First-principles data

- Ca2Ag4GaAl3 [P-4m2, tetragonal]: r2SCAN unscreened Drude plasma energy 5.85 eV, lowest bare plasma energy over all polarisations 4.48 eV, first (lowest) plasmon energy 11.12 eV, quasi-static Q_LSPR (−ε1/ε2) at 633 nm 1.4, opaque-surface solar absorptance α_sol 23 %, visible light transmittance of a 10 nm film 36 %
- YPd5Si [P4/mmm, tetragonal]: r2SCAN unscreened Drude plasma energy 3.88 eV, lowest bare plasma energy over all polarisations 3.45 eV, onset of interband transitions 0.45 eV, opaque-surface solar absorptance α_sol 47 %, visible light transmittance of a 10 nm film 17 %, spectral extent of optical hyperbolicity 0.00 eV
- W4Mo [I4/m, tetragonal]: r2SCAN unscreened Drude plasma energy 7.34 eV, first (lowest) plasmon energy 10.47 eV, opaque-surface solar absorptance α_sol 38 %, visible light transmittance of a 10 nm film 16 %, spectral extent of optical hyperbolicity 0.00 eV, mean imaginary part of the interband dielectric function from 800 to 2500 nm 21
- Ca8Pd2In [C2/m, monoclinic]: r2SCAN unscreened Drude plasma energy 2.54 eV, lowest bare plasma energy over all polarisations 2.38 eV, first (lowest) plasmon energy 9.33 eV, quasi-static Q_LSPR (−ε1/ε2) at 633 nm 0.93, opaque-surface solar absorptance α_sol 37 %, visible light transmittance of a 10 nm film 47 %
- Ti4C2S [Cmcm, orthorhombic]: r2SCAN unscreened Drude plasma energy 2.74 eV, lowest bare plasma energy over all polarisations 2.23 eV, first (lowest) plasmon energy 21.10 eV, quasi-static Q_LSPR (−ε1/ε2) at 633 nm 0.01, opaque-surface solar absorptance α_sol 45 %, visible light transmittance of a 10 nm film 29 %
- La2Pt8Sn [Amm2]: r2SCAN unscreened Drude plasma energy 3.56 eV, lowest bare plasma energy over all polarisations 2.83 eV, first (lowest) plasmon energy 11.96 eV, quasi-static Q_LSPR (−ε1/ε2) at 633 nm 0.21, opaque-surface solar absorptance α_sol 39 %, visible light transmittance of a 10 nm film 24 %
- Nb3V8Sb [P3m1, trigonal]: r2SCAN unscreened Drude plasma energy 2.42 eV, lowest bare plasma energy over all polarisations 1.44 eV, first (lowest) plasmon energy 19.66 eV, quasi-static Q_LSPR (−ε1/ε2) at 633 nm 0.02, opaque-surface solar absorptance α_sol 37 %, visible light transmittance of a 10 nm film 14 %
- Ac4AlTe3 [Pm-3m, cubic]: r2SCAN+rVV10 unscreened Drude plasma energy 2.77 eV, first (lowest) plasmon energy 11.15 eV, opaque-surface solar absorptance α_sol 56 %, visible light transmittance of a 10 nm film 54 %, mean imaginary part of the interband dielectric function from 800 to 2500 nm 22
- Nb5Al4 [P6_3/mcm, hexagonal]: r2SCAN unscreened Drude plasma energy 2.72 eV, lowest bare plasma energy over all polarisations 2.51 eV, first (lowest) plasmon energy 18.40 eV, quasi-static Q_LSPR (−ε1/ε2) at 633 nm 0.04, opaque-surface solar absorptance α_sol 42 %, visible light transmittance of a 10 nm film 24 %
- MnCo2NiGa4 [R-3m, rhombohedral]: r2SCAN unscreened Drude plasma energy 5.78 eV, lowest bare plasma energy over all polarisations 5.46 eV, first (lowest) plasmon energy 18.00 eV, opaque-surface solar absorptance α_sol 43 %, visible light transmittance of a 10 nm film 32 %, spectral extent of optical hyperbolicity 0.00 eV
- La2Pt4AgZn3 [P-4m2, tetragonal]: r2SCAN unscreened Drude plasma energy 3.97 eV, first (lowest) plasmon energy 10.58 eV, quasi-static Q_LSPR (−ε1/ε2) at 633 nm 0.36, opaque-surface solar absorptance α_sol 40 %, visible light transmittance of a 10 nm film 34 %, spectral extent of optical hyperbolicity 0.00 eV
- Ba3Au3P2 [Cmcm, orthorhombic]: r2SCAN+rVV10 unscreened Drude plasma energy 1.62 eV, lowest bare plasma energy over all polarisations 0.73 eV, first (lowest) plasmon energy 10.73 eV, onset of interband transitions 0.38 eV, opaque-surface solar absorptance α_sol 61 %, visible light transmittance of a 10 nm film 30 %
- TaS3 [C2/m, monoclinic]: r2SCAN+rVV10 unscreened Drude plasma energy 2.04 eV, lowest bare plasma energy over all polarisations 0.35 eV, first (lowest) plasmon energy 0.99 eV, onset of interband transitions 0.60 eV, spectral width of the transmission window above the plasmon 0.08 eV, opaque-surface solar absorptance α_sol 69 %
- BaMg2Zn4Al [R-3m, rhombohedral]: r2SCAN unscreened Drude plasma energy 5.23 eV, lowest bare plasma energy over all polarisations 2.50 eV, first (lowest) plasmon energy 10.60 eV, quasi-static Q_LSPR (−ε1/ε2) at 633 nm 0.40, opaque-surface solar absorptance α_sol 29 %, visible light transmittance of a 10 nm film 17 %
- Cs2AuZnO [P2_1/m, monoclinic]: r2SCAN+rVV10 unscreened Drude plasma energy 2.82 eV, lowest bare plasma energy over all polarisations 0.15 eV, first (lowest) plasmon energy 2.13 eV, onset of interband transitions 1.20 eV, spectral width of the transmission window above the plasmon 0.03 eV, opaque-surface solar absorptance α_sol 65 %
- La2Cu5Al5 [Pmmm, orthorhombic]: r2SCAN unscreened Drude plasma energy 4.45 eV, lowest bare plasma energy over all polarisations 4.17 eV, first (lowest) plasmon energy 14.02 eV, quasi-static Q_LSPR (−ε1/ε2) at 633 nm 0.08, opaque-surface solar absorptance α_sol 41 %, visible light transmittance of a 10 nm film 19 %